First-principles data

With HSE06@PBE, we obtain for SnSiO4 (P21) (+3% biaxial strain in the (001) plane) a calculated VBM–CBM gap of 4.93 eV.

Calculations on ZnSiN2 (R3m) (-0.75% uniaxial strain along [11-20]) with HSE06@PBE yield a calculated VBM–CBM gap of 2.20 eV.

Calculations on GaAl5P2Sb4 (Cm, no. 8) (+4.5% uniaxial strain along [010]) with HSE06@PBE yield a calculated VBM–CBM gap of 0.82 eV.

With DFT (r2SCAN), we obtain for Hf3NbN4 (P-1, no. 2) (C2/m order with 42% unlike pairs) a calculated VBM–CBM gap of 0.00 eV.

As measured, MgSiO3 (enstatite, Pbca) has a band gap of 8.8 eV (300 K, normal-incidence specular reflectance). With HSE06@PBE, we obtain for high-temperature clinoenstatite (magnesium metasilicate) (C2/c, no. 15) a calculated VBM–CBM gap of 6.41 eV.

With HSEsol, we obtain for a sheet of Hf3SnS8 a calculated VBM–CBM gap of 0.84 eV.

With hybrid DFT (HSE06), we obtain for Ga2NAs (Pmn21, no. 31) a calculated VBM–CBM gap of 0.00 eV.

With PW91, we obtain for BaCaTi2O6 (P4/mmm, no. 123) (on the lattice of BaSrTi2O6) a calculated VBM–CBM gap of 1.73 eV.